DFT results

1. Rb (Im-3m): optB86b-vdW elastic stiffness c33 3.5 GPa, elastic stiffness c44 2.2 GPa, elastic stiffness c66 2.2 GPa; vs observed: C44 = 1.71 GPa (cubic, single crystal, 170 K)
2. rhombohedral NiSe: r2SCAN with spin–orbit coupling magneto-crystalline anisotropy energy density K_MCA -0.48 MJ/m³, MAE -0.097 meV per magnetic atom
3. SrGeMoO5 (C2/c): r2SCAN+U shifted to the HSE06 gap refractive index extrapolated to infinite wavelength 2.40, refractive index n (λ = 589 nm) 1.57, linear absorption coefficient (direct transitions, 589 nm) 9.6 per μm, ideal PCE at 0.5 μm absorber thickness (direct transitions only) 30.7 %
4. Ca3LaP2N (Immm): HSE06 with spin–orbit coupling intrinsic carrier conc. (T = 900 K) 9.5e+15 per cm³
5. BaCuBiAs (P4/nmm): r2SCAN+rVV10 daylight transmittance of a 10 nm film 57 %
6. MnNi5Te (P4/mmm): r2SCAN with spin–orbit coupling magneto-crystalline anisotropy energy density K_MCA -0.18 MJ/m³, MAE -0.053 meV per magnetic atom
7. WMo2Se6 (P3m1): r2SCAN with spin–orbit coupling valence-band spin splitting 500 meV
8. Tl2HfSe3 (P2_1/m), missing Hf atom (VHf): DFT-HSE06 (remark: further charges may be stable) (0/4−) thermodynamic transition level above the valence band edge 0.22 eV, (0/4−) thermodynamic transition level below the conduction band edge 0.80 eV